DFT results

| Formula | Space group | Case | Method | Remark | Result |
|---|---|---|---|---|---|
| free-standing (112) slab of tetragonal (P42/nmc) HfO2 with 8 cation layers | - | indices for (a, b, c) = (3.6, 3.6, 5.2) Å, 1 HF(ads) per 36 Å² on each side | r2SCAN+rVV10 | not checked against measurements; it may have no barrier to the lower form; only metastable | σ_surf along the 5.04 Å cell vector (tension-positive convention) -2.04 N/m; transverse surface stress (90° to the 5.04 Å cell axis, tensile > 0) 3.09 N/m; absolute value of the shear surface stress τxy with x parallel to the 5.04 Å lattice vector 0.54 N/m |
| gas-phase reaction ZrCp(NH2)3 → ZrCp(NH2)2 + NH2 | - | - | CCSD(T)//PBE0-D3(BJ) | not checked against measurements | bond dissociation enthalpy at 298 K 393.9 kJ mol⁻¹ |
| CaCu2Ge2 | I4/mmm | - | r2SCAN | not checked against measurements | AFS (sum of spin-up and spin-down) 24.4 Å⁻²; average Fermi velocity 9.18 ×10⁵ m/s; electronic density of states at the Fermi energy, N(EF) 0.290 states/(eV atom) |
| cyclo[CCHCHCHCHCH]_ads → cyclo[CCCHCHCHCH]_ads + H_ads at the molybdenum (321) surface | - | - | RPBE//rev-vdW-DF2 | not checked against measurements | energy change of the surface reaction, each species adsorbed on its own -0.59 eV |
| gas-phase reaction Mo(NtBu)2(OiPr)2 → Mo(NtBu)2(OiPr) + OiPr | - | - | r2SCAN-D4//PBE0-D3(BJ) | not checked against measurements | bond dissociation enthalpy at 298 K 383.7 kJ mol⁻¹ |
| amorphous Si3N4 with surface densities of 4.3 NH2 and 4.3 NH per nm² | - | reaction N-H* + MoO2Br2 → N-MoOBr2(OH)*, 1.16 nm² surface unit cell, gas-phase pressure of 10 Pa | transition-state theory on rev-vdW-DF2//r2SCAN+rVV10 | this method missed its lab check on sticking probabilities; a lower path may exist; its edge-sharing tetrahedra may be unusually reactive; one patch of a glass that a learned potential made; the product can fall back, so it assumes a further step that takes 1 s; the product is barely a minimum; the slab has a lower form; with estimated vibrations | log₁₀ of the net reaction rate per surface site (s⁻¹) at 150 °C, side reactions ignored -6.8; log₁₀ of the net reaction rate per surface site (s⁻¹) at 250 °C, side reactions ignored -7.5; log₁₀ of the net reaction rate per surface site (s⁻¹) at 350 °C, side reactions ignored -8.4; log₁₀ of the net reaction rate per surface site (s⁻¹) at 450 °C, side reactions ignored -9.1 |
| amorphous SiO2 with 4.1×10¹⁴ OH/cm² | - | reaction [C11H19O2]* + Ru(tmm)(CO)3 → [C11H19O2]Ru(tmm)(CO)2* + CO (Ru(tmm)(CO)3 = tricarbonyl(trimethylenemethane)ruthenium) at a full inhibitor layer of 2,2,6,6-tetramethyl-3,5-heptanedione (enol) (bound by Hthd + OH* → C11H19O2* + H2O; 1.4 per nm²), less one molecule per cell,, lateral cell area: 1.45 nm² | rev-vdW-DF2//r2SCAN+rVV10 | not checked against measurements; from a constrained structure, not a true saddle; one patch of a glass that a learned potential made; the slab has a lower form | ETS relative to the separated reactants 3.53 eV; ΔE‡ (from the adsorbed state) 4.23 eV |
| clean (0001) surface of ruthenium | - | band of the scissor of NH2 bonded to two Ru (one mode per cell) at the reacting site after the step NH3 → NH2* + H* (NH3 dissociates at a bond to H), lateral cell size 1.0 nm² | rev-vdW-DF2 | not checked against measurements; the product may have lower forms | out-of-plane IR intensity per cell 29 km/mol |
| layer of adsorbed SiCl on silicon-terminated Mo3Si (110) | - | simulation cell of 1.35 nm² in the surface plane | rev-vdW-DF2 | not checked against measurements | ΔEf per adsorbate at θ = 9.6 nm⁻² (ref. SiH4(g), HCl(g), H2(g)) -1.21 eV; ΔEf per adsorbate at θ = 11.8 nm⁻² (ref. SiH4(g), HCl(g), H2(g)) -0.98 eV |
| gas-phase silylation Rh(acac)3 + SiH4 → Rh(SiH3)(acac)2 + Hacac | - | Hacac: acetylacetone (enol), acac: acetylacetonate | transition-state theory with Eckart tunneling on r2SCAN-D4//ωB97X-D3(BJ) | not checked against measurements; part of the path wasn't followed, so the barrier may be higher | log10 of the bimolecular rate constant in cm³/(molecule·s) at 100 °C (high-pressure limit) -27.2; log10 of the bimolecular rate constant in cm³/(molecule·s) at 200 °C (high-pressure limit) -24.1; log10 of the bimolecular rate constant in cm³/(molecule·s) at 300 °C (high-pressure limit) -22.1; log10 of the bimolecular rate constant in cm³/(molecule·s) at 400 °C (high-pressure limit) -20.6 |
| InGaZnO4 in the amorphous state | - | Ga atom (bonded to 5 O; 3.59 Å from the defect) at an O vacancy holding one H (charge +1; as H on metal; the missing O was bonded to 3 In and 1 Zn; nearest metals In at 2.1 Å, In at 2.3 Å, In at 2.4 Å, Zn at 2.4 Å and Zn at 3.0 Å) | LAK on r2SCAN geometries | such values missed their lab check; a learned potential made the glass | ⁷¹Ga C_Q -19.5 MHz |
| atomic H adsorbed on Si-terminated tetragonal MoSi2(112) precovered with 12.1 O per nm² | - | 1.24 nm² cell | rev-vdW-DF2 | this method missed its lab check on clean surfaces; the surface itself rearranges; the layer has a lower arrangement that the search missed; may include a further rebuilding of the surface | E_form (ref. H2(g)) -0.36 eV; adsorption energy difference from the bare surface (positive if weaker) 0.16 eV |